bare monoclinic HfO2(001), surface Hf atom (bonded to 6 O, and to F of the adsorbate; 1.1 Å below the adsorbate-free surface's top heavy atom) beside reacted WF6 (split into F5OW (with O from the slab, on Hf) and F (on Hf)), coverage 0.95 per nm² / HSE06 ΔSCF on r2SCAN+rVV10 geometries (remark: its lab check passed, but had no case like this; the surface is metastable, as it has a lower form; other products may be lower; less sure for a transition metal in a compound) / core-level Hf 4f7/2 binding-energy shift (relative to the substrate's own line) -0.14 eV